DFT results

amorphous SiO$_2$ with 4.1 OH per 100 Å² of surface, reaction O-H* + Ru(cymene)(chd) → O-Ru(chd)(cymene·H)* (Ru(cymene)(chd) = (1,3-cyclohexadiene)(p-cymene)ruthenium) at a full inhibitor layer of (dimethylamino)trimethylsilane (bound by SiMe3(NMe2) + H* → SiC3H9* + C2H7N; 2.8 per nm²), in-plane cell area 1.45 nm²; HSE06-D3(BJ)//r²SCAN+rVV10 (remark: not checked against measurements; from a constrained structure, not a true saddle; includes a rearrangement of the surface; one patch of a glass that a learned potential made; the slab has a lower form); transition-state energy (relative to the separated reactants) 4.22 eV; activation barrier (from the adsorbed state) 4.95 eV; shift of the transition-state energy by the inhibitor (inhibited less uninhibited surface, each at its best site) 3.86 eV
W(110) (clean surface), reaction [C2H3O2]* + Zr(NMe2)4 → NMe2* + [C2H3O2]Zr(NMe2)3* (Zr(NMe2)4 = tetrakis(dimethylamido)zirconium) at a full inhibitor layer of acetic acid (bound by AcOH → C2H3O2* + ½ H2; 7.4 per nm²), less one molecule per cell,, in-plane cell area 1.48 nm²; optB88-vdW//r²SCAN+rVV10 (remark: not checked against measurements; from a constrained structure, not a true saddle); transition-state energy (relative to the separated reactants) 4.56 eV; activation barrier (from the adsorbed state) 5.29 eV
amorphous Si3N4 with 4.3 NH2 and 4.3 NH per nm², reaction [CH3O3S]* + Mo(CO)6 → [CH3O3S]Mo(CO)5* + CO at a full inhibitor layer of methanesulfonic acid (bound by MeSO3H + NH2* → CH3SO3* + NH3; 3.4 per nm²), 1.16 nm² cell; optB88-vdW//r²SCAN+rVV10 (remark: not checked against measurements; its edge-sharing tetrahedra may be unusually reactive; one patch of a glass that a learned potential made; the slab has a lower form); transition-state energy (relative to the separated reactants) 0.49 eV; activation barrier (from the adsorbed state) 1.28 eV; reaction energy (from the separated reactants to the adsorbed products) 0.32 eV; reaction energy (from the separated reactants to the separated products) 0.32 eV
amorphous HfO2 with 6.7 OH per nm², reaction O-H* + Ru(tmm)(CO)3 → O-Ru(CO)3(tmm·H)* (Ru(tmm)(CO)3 = tricarbonyl(trimethylenemethane)ruthenium) at a full inhibitor layer of butylphosphonic acid (bound by BuPO3H2 + OH* → PC4H10O3* + H2O; 3.3 per nm²), less one molecule per cell,, 1.19 nm² cell; ωB97M-V//r²SCAN+rVV10 (remark: not checked against measurements; from a constrained structure, not a true saddle; one patch of a glass that a learned potential made; the true top may be higher); transition-state energy (relative to the separated reactants) 0.48 eV; activation barrier (from the adsorbed state) 1.25 eV; shift of the transition-state energy by the inhibitor (inhibited less uninhibited surface, each at its best site) -0.07 eV
amorphous Al$_2$O$_3$ with 7.2 OH per 100 Å² of surface, reaction O-H* + MoCl5 → O-MoCl4* + HCl at a full inhibitor layer of benzotriazole (bound by benzotriazole + OH* → C6H4N3* + H2O; 3.6 per nm²), less one molecule per cell,, in-plane cell area 1.11 nm²; rev-vdW-DF2//r²SCAN+rVV10 (remark: not checked against measurements; from a constrained structure, not a true saddle; one patch of a glass that a learned potential made; the slab has a lower form; the true top may be higher); transition-state energy (relative to the separated reactants) -0.24 eV; activation barrier (from the adsorbed state) 1.10 eV; shift of the transition-state energy by the inhibitor (inhibited less uninhibited surface, each at its best site) 0.77 eV
bare Cu(111), reaction Ru(tmm)(CO)3 → Ru(tmm)(CO)2* + CO* (Ru(tmm)(CO)3 = tricarbonyl(trimethylenemethane)ruthenium) at a full inhibitor layer of 1-octanethiol (bound by OctSH → C8H17S* + ½ H2; 6.1 per nm²), 1.48 nm² cell; r²SCAN+rVV10 (remark: not checked against measurements; a surface atom is drawn up, over an unknown barrier; an inhibitor lifts off the surface, over an unknown barrier; from a constrained structure, not a true saddle; includes a rearrangement of the surface; the inhibitors move aside, over an unknown barrier); transition-state energy (relative to the separated reactants) 5.36 eV; activation barrier (from the adsorbed state) 5.67 eV; shift of the transition-state energy by the inhibitor (inhibited less uninhibited surface, each at its best site) 6.11 eV
Ru(0001) (clean surface), reaction AlMe3 → C3H8Al* + H* (by C-H scission; AlMe3 = trimethylaluminium) at a full inhibitor layer of bis(dimethylamino)dimethylsilane (bound by SiMe2(NMe2)2 → SiC6H17N2* + ½ H2; 1.9 per nm²), in-plane cell area 1.57 nm²; rev-vdW-DF2//r²SCAN+rVV10 (remark: not checked against measurements; an unconfirmed saddle; other bonds change too; the inhibitors move aside, over an unknown barrier); transition-state energy (relative to the separated reactants) -0.54 eV; activation barrier (from the adsorbed state) 0.39 eV; shift of the transition-state energy by the inhibitor (inhibited less uninhibited surface, each at its best site) 0.75 eV
clean TiN(100), reaction [C6H6N]* + Ru(C6H6)(chd) → [C6H6N]Ru(C6H6)* + chd (Ru(C6H6)(chd) = (benzene)(1,3-cyclohexadiene)ruthenium) at a full inhibitor layer of aniline (bound by aniline → C6H6N* + ½ H2; 4.5 per nm²), less one molecule per cell,, in-plane cell area 1.78 nm²; optB88-vdW//r²SCAN+rVV10 (remark: not checked against measurements; an unconfirmed saddle; its electronic state is in doubt); transition-state energy (relative to the separated reactants) 1.54 eV; activation barrier (from the adsorbed state) 2.40 eV